ClF3 adsorbed on W(110), with half a layer of O in threefold hollows (2×1) (coverage 0.88 per nm², reacted: split into Cl (on W) and 3 × F (on W), 3 Cl-F bonds opened) was studied in r2SCAN+rVV10, where its adsorption energy contribution from nonlocal vdW correlation equals -0.49 eV.
Within r2SCAN+rVV10, atomic Cl adsorbed on hydroxylated wurtzite ZnO(0001), with 5.6 bridging OH per nm² (adsorbate density 0.92 nm^-2) (remark: the program warned about an electronic state; a self-trapped state could be lower; the gap nearly closes, so it's sensitive to the cell and method; the slab has an unscreened polarization field; a bond of the surface opens) is found to have an adsorption energy contribution from nonlocal vdW correlation of -0.14 eV and a change in zero-point vibrational energy on adsorption of 0.02 eV.
Within r2SCAN+rVV10, HBr adsorption on clean P4_2/mnm GeO2(110) (coverage 0.93 per nm², reacted: split into Br (on Ge) and H (on O), 1 Br-H bond opened) is found to have an adsorption energy contribution from nonlocal vdW correlation of -0.24 eV.
Within r2SCAN+rVV10, SiH2I2 adsorbed on bare Pd(111) (coverage 0.95 per nm², reacted: split into SiH (on Pd), H (on Pd) and 2 × I (on Pd), 1 Si-H and 2 I-Si bonds opened) is found to have an adsorption energy contribution from nonlocal vdW correlation of -0.82 eV.